DFT results

CsDyZnSe3 (Cmcm) was studied in HSE06 (remark: 4f levels left out), where its computed E<sub>g</sub> (direct) equals 3.10 eV and its computed E<sub>gap</sub> with SO coupling equals 2.97 eV.
D03-ordered CoFe<sub>3</sub> was studied in r2SCAN, where its elastic shear modulus equals 100 GPa and its modulus of elasticity in tension equals 258 GPa.
Within r2SCAN, the (100) surface of Y2(SeO4)3 (Pbcn) is found to have an E<sub>surf</sub> of 0.46 J m-2.
The (100) surface of Pt5Zn6 (Immm) was studied in r2SCAN, where its E<sub>surf</sub> equals 1.28 J m-2.